DFT results

We ran r2SCAN on the Σ41 (910)[001] symmetric tilt grain boundary in fcc Ir and found that its nearest-neighbor Ir-Ir distance (shortest) is 2.32 Å. When aqueous [Ge(C6H4O2)(OH)4]²⁻ (octahedral, singlet, ligand bound by 2 phenolic O; ligand, in any protonation state: catecholate) is calculated with ωB97M-V/SMD//B3LYP-D4 with no outer waters, the HOMO level is -7.272 eV, the LUMO level (possibly a diffuse orbital) is 0.904 eV, the implicit solvation energy is -835.0 kJ/mol and the μ about the COM is 4.78 D. We ran rev-vdW-DF2 on the band of the scissor of SiH2 bonded to C and Si (one mode per cell) at the reacting site before the step SiH2CH3* → SiH* + CH4(g) (at two bonded surface atoms (Si-SiH2CH3 and Si-H)) on otherwise H-covered Si(110) (1.3 nm² cell) and found that its vibrational frequency in the harmonic approximation is 898 cm-1. When the I1 stacking fault on (0001) in Ge (space group P63/mmc) (repeated every 50 Å) is calculated with TASK on r2SCAN geometries (remark: not checked against measurements; a shift away from the gap comes only from the repetition), the theoretical band gap reduction is -0.017 eV, the ΔE_v relative to the perfect crystal is -0.012 eV and the conduction band offset relative to the perfect crystal (positive upward) is 0.005 eV.